r2SCAN+rVV10 predicts that wurtzite BeO with Zn on 16.7% of the cation sites (stress-free, one quasi-random Be40Zn8O48 cell, single domain) (remark: not checked against measurements) has a piezoelectric modulus d33 of 1.7 pm/V, a piezoelectric modulus d31 of -0.9 pm/V, a piezoelectric modulus d15 of -1.3 pm/V and a piezoelectric strain coefficient d33,f of a laterally clamped film, along c of 1.20 pm/V. rev-vdW-DF2 predicts that the reaction H2* + Cl* → HCl* + H* on Ru(0001) (remark: this method missed its lab check; probably too high; only an estimate, as no saddle converged) has an E_act vs. separately adsorbed reactants of 1.49 eV. rev-vdW-DF2 gives the reaction Ni(tmeda)Cl2* + AlCl2* → Ni(tmeda)Cl* + AlCl3* on Al/Ni-terminated NiAl(110) (tmeda: tetramethylethylenediamine) (remark: the saddle is only one stage's, and another may be higher; DFT didn't follow the whole path) a r(Ni···Cl) of the scissile bond in the transition structure of 2.27 Å, a Cl-Al bond length in the transition state (forming bond) of 2.58 Å, a ν‡ (magnitude of the imaginary frequency, fixed slab) of 43 cm^-1, a q_ads(TS), net Bader charge of -0.15 e and a ZPVE correction to the forward barrier height of 0.01 eV. DLPNO-CCSD(T)/CBS//B3LYP-D4 plus ωB97M-V/SMD solvation with no outer waters and a literature proton hydration energy predicts that the acid dissociation equilibrium C2H5NO2 ⇌ H⁺ + C2H4NO2⁻ in aqueous solution (ligand, in any protonation state: acetohydroxamate) (remark: the same calculation in ωB97M-V/SMD missed its lab check; the method's mean absolute error on like measurements is 3.2 log units) has a pK_a at 25 °C of 15.6. r2SCAN ΔSCF predicts that Si on the N site (Si_N) in beta-Si3N4 (charge +1, on the N site with 3 Si at 1.73 Å, atom: Si with 4 N at 1.72 to 1.87 Å, 2.9 Å from the defect) (remark: such values missed their lab check; the frozen core may make Si's shifts 10 to 20% too large) has a binding-energy shift of the Si 2p photoemission peak from its position in the defect-free material of 0.91 eV, an initial-state component of the silicon 2p XPS chemical shift, referenced to the defect-free host of 1.00 eV and a ΔE_B(Si 2p) due to final-state effects (vs. the pristine host) of -0.09 eV. HSE06+D3(BJ) gives an S vacancy near the interface of h-BN on monolayer MoS2 (1.5 Å into the monolayer MoS2 from interface 2, at a site bonded to 3 Mo) (remark: one site in one model; includes a wider rearrangement of the stack; not converged with the cell's size; a broken-symmetry spin state; this method missed its lab check) a 0/-1 transition energy above the valence-band top of single-layer MoS2 of 1.49 eV, a transition level below conduction band of monolayer MoS2 (0/-1) of 0.63 eV, a transition level above valence band of h-BN (0/-1) of 1.89 eV and a transition level below conduction band of h-BN (0/-1) of 3.64 eV. r2SCAN + T-matrix and Boltzmann transport predicts that F at an interstitial site (F_i) in ZnO (charge -1, no free-carrier scattering, averaged over directions) (remark: this method missed its lab check on dopants that give free carriers; the defect's scattering is probably a little low) has a defect concentration at which κ_latt(300 K) is 10% below its defect-free value of 3.3e+19 cm^-3 and a defect concentration at which κ_latt(300 K) is 50% below its defect-free value of 4.2e+20 cm^-3. r2SCAN+rVV10//rev-vdW-DF2 gives the surface reaction CHCHCHCHCH(ads) + O(ads) → CHCHCHCHC(ads) + OH(ads) on W(110) (remark: the same calculation in rev-vdW-DF2 missed its lab check) an E_act vs. separately adsorbed reactants of 1.28 eV. LAK on r2SCAN geometries gives an O atom (bonded to 2 In and 1 Ga at 1.82 to 2.15 Å) (the lower in coupling of 2 such) in a-InGaO (In:Ga = 1:2) (defect-free, quenched sample 2) (remark: such values missed their lab check; a learned potential made the glass) a C_Q(¹⁷O) of 3.63 MHz. DFT (PBEsol) gives w-AlN:Sc with Sc at 8.33% of cation sites ((0001) film at -1% biaxial strain, one quasi-random Al44Sc4N48 cell) (remark: not checked against measurements) an a lattice parameter of 3.119 Å and a c-axis lattice parameter of 5.030 Å. DD-PBE0 on HSE06 geometries predicts that a silicon–carbon divacancy (v_Si–v_C) in 4H-SiC (4H polytype, charge 0, spin 1, on the hexagonal site of Si and the quasi-cubic site of C, about Cs symmetry, nucleus: Si with 4 C at 1.83 to 1.91 Å, 1.83 Å from the atom with the most spin, mean of 2 alike, the highest in isotropic coupling's size of 3 such) (remark: the ground state is unsure) has a net spin within the atom's Voronoi cell of 0.008 electrons. r2SCAN meta-GGA gives a Na–S defect pair (Na_i–S_O) in α-quartz SiO2 in P3_221, No. 154 (charge -1) a Bader charge on a single O atom at 1.8 Å from the defect centre of -1.65 e, a Bader charge on a single O atom at 2.0 Å from the defect centre of -1.64 e, a Bader charge on a single Si atom at 2.0 Å from the defect centre of 1.95 e, a Bader charge on a single O atom at 2.2 Å from the defect centre of -1.64 e, a Bader charge on a single Si atom at 3.1 Å from the defect centre of 3.11 e and a Bader charge on a single O atom at 3.2 Å from the defect centre of -1.64 e.